Computed values

We ran r²SCAN on SiN2 [Pa-3] and found that its calculated bandgap is 5.8 eV. When Ti₃₂C₂₄N₈F [Cm, no. 8] (spin polarization neglected) is calculated with r²SCAN, the calculated bandgap is 0.0 eV. We ran HSE on La7InTa8O8N16 [Cm] and found that its calculated bandgap is 2.2 eV. We ran HSE on SnGaAgSe₄ [I-4, no. 82] and found that its calculated bandgap is 1.9 eV. In the lab, SnGaAgSe4 (tetragonal) shows a band gap of 1.7 eV.